Computed values

compound, space group, functional, result, measured
Sr2OTe, "I-42d, #122", HSE06, calculated least direct gap 3.23 eV; density 4.60 g/cm³; energy above competing phases 143 meV/atom, -
platinum rhodium oxide PtRhO4, "P21/c, #14", r²SCAN, energy of formation -0.78 eV per atom, -
iron manganese silicide Fe2MnSi, "P4/mmm, #123", r²SCAN, largest atomic moment 2.70 μB; magnetisation 1.81 T; size of the spin polarisation at Fermi level 25 %; lead of parallel spins over the best other order 58 meV per magnetic atom, "Fe2MnSi (L2_1, Fm-3m): saturation moment per atom 0.6 μB (5 K, bulk, prepared at 900 C)"
Si2H4Cl3, "P1, #1", r2SCAN+D4, net moment 0.00 μB per atom, -
HfCo2Si2, I4/mmm, r²SCAN, density 8.96 g/cm³; cohesive energy 5.72 eV/atom; states at Fermi level 0.40 per eV per atom, -
CaBaB4O8, "C2, #5", r²SCAN, volume 12.5 Å³ per atom, -
lithium cobalt hydride Li2CoH4, "I4/mmm, #139", r²SCAN, energy of formation -0.34 eV per atom, -
nickel manganese fluoride NiMn2F6, "P42/mnm, #136", r2SCAN+U, density 4.17 g/cm³; energy above competing phases 3 meV/atom, -
NaFeO2, Pna21, r²SCAN, density 3.42 g/cm³; cohesive energy 4.65 eV/atom, "density 3.36 g/cm³ (β, orthorhombic, calculated from X-ray cell)"
Y2CBr, "P63/mmc, #194", r²SCAN, net moment 0.00 μB per atom, -
kesterite Cu2ZnGeS4, I-4, r²SCAN, density 4.41 g/cm³; cohesive energy 3.69 eV/atom, "Cu2ZnGeS4 (orthorhombic, Pmn21): density 4.35 g/cm³"
rubidium silver tantalum oxide RbAgTa2O6, "Fm-3m, #225", r²SCAN, energy of formation -2.52 eV per atom, -
Cs2Na4Te3, I4/mmm, "HSE06, on r2SCAN's cells", HSE06 gap's slope with pressure 175.0 meV per GPa, -
Cs3CoF5, P-43m, HSE06, calculated least direct gap 4.70 eV, -
sodium cobalt oxide NaCoO2, "I-42d, #122", r2SCAN+U, energy of formation -1.40 eV per atom, -
Cs3InO3, C2/m, r²SCAN, energy of formation -1.52 eV per atom, -